compound	space group	system	method	remark	result	lab value
Mo₂Ti₂CN	#119	(100) surface plane, thickness t = 4.2 Å	DFT-LDA	-	calculated E_gap 0.00 eV	-
Hf4TiS10	C2/m	-	PET-OMAD-S+D3(BJ) (machine-learned potential)	-	lowest optical phonon frequency at Γ (imaginary shown as negative) 39.12 cm⁻¹	-
ZnNiNb₃	#107	(110) surface plane, thickness t = 4.7 Å	PET-OMat-S (machine-learned potential)	-	γ_surf 1.69 J/m2	-
cubic TiC	-	(001) surface plane, thickness t = 12.9 Å	DFT (PBEsol)	-	mean nearest-neighbour (NN) spacing 2.113 angstrom; geometric slab thickness excluding atomic radii 10.84 angstrom; shortest nearest-neighbor distance 2.067 angstrom	-
Cu₃Mg₃As₄	#215	neutral missing Mg atom, cell size N_atoms = 40	DFT-LDA	-	D(E) averaged from about 0.4 eV below to about 0.4 eV above E_F 0.383 states/eV per atom	-
Ga₅Al₃Te₂Se₂S₄	#1	-	DFT-LDA	-	formation energy per atom -0.58 eV atom⁻¹	-
AgAu	#166	-	DFT (PBEsol)	doubtful: it includes the strain energy of another functional's geometry	formation energy per atom -0.02 eV atom⁻¹	Ag0.5Au0.5 (alloy, Fm-3m): formation enthalpy = -0.0412 eV/atom (solid solution)
GaInN₂	#156	(112̄0) surface plane, thickness t = 6.7 Å	DFT (PBEsol)	-	ionization energy 5.54 eV	-
HgMgSe₂	#156	(112̄0) surface plane, thickness t = 6.4 Å	PBE+D3	-	ionization energy 5.69 eV	-
CuRu₂Ti	#123	(110) surface plane, thickness t = 8.7 Å	r2SCAN meta-GGA	-	WF 4.50 eV	-
GaP	#156	Mg at the Ga position, sublattice concentration 1/18	DFT (PBE)	-	unit-cell edge length a 3.893 angstrom; unit-cell parameter c 6.412 angstrom; ⟨d_NN⟩ (dopant site, 4-fold coordination) 2.487 angstrom; ΔV/V (per-atom volumes) 0.874 %	-
w-AlN	-	(101̄0) surface plane, thickness t = 13.5 Å	PBEsol+D3(BJ)	doubtful: it includes the strain energy of another functional's geometry	γ_surf 2.73 J/m2	-